Calculated properties

Crystal, Case, Method, Remark, C 1s XPS binding energy referred to the vacuum level of the surface before adsorption and calibrated to a single measured peak [eV]
α-cristobalite SiO2(101) with 4.9 single silanols per nm², "C atom (in C9H23HfN3; bonded to 2 H, N and C; one of 2 alike) of the adsorbed product of the step O-Hf(NEtMe)3* + H → O-Hf(NEtMe)2(NMeCHMe)* + H2 (earlier: Hf(NEtMe)4 binds at O-H and loses NEtMe as HNEtMe), coverage 0.61 per nm²", r²SCAN ΔSCF on r²SCAN+rVV10 geometries, "its lab check passed, but had no case like this; the product may have lower forms", 290.50